Computed values

Compound  Symmetry  System  Functional  Seebeck coefficient at 300 K (doping 1e+18 per cm³) [μV/K]  Seebeck coefficient at 300 K (doping 1e+19 per cm³) [μV/K]  Seebeck coefficient at 300 K (doping 1e+20 per cm³) [μV/K]
MgSnTe2  R-3m  holes  HSE06 with spin–orbit coupling  -65  12  42